Compound  System  Functional  Remark  Result
dissociation of adsorbed HCOOH into adsorbed HCOO and H on Ru(0001) at an EtCp precoverage of 1.9 nm⁻²  1.59 nm² cell  rev-vdW-DF2  not checked against measurements  reaction energy relative to isolated adsorbed species, without coadsorbate interactions -1.32 eV
hydroxylated α-cristobalite SiO2(101) with 4.9 single silanols per nm²  reaction O-Hf(NEt2)3* + H → O-Hf(NEt2)2(NEtCHMe)* + H2 (hydrogen abstraction by a radical; following O-H* + Hf(NEt2)4 → O-Hf(NEt2)3* + HNEt2; the grafted Hf is bonded to one O and one OH of the surface), 1.63 nm² cell  ωB97M-V//r²SCAN+rVV10  not checked against measurements  ΔE_rxn from the separated reactants to the separated products -0.61 eV; energy of the adsorbed products relative to the separated reactants, before desorption -0.67 eV; ΔE_des of the gaseous product 0.06 eV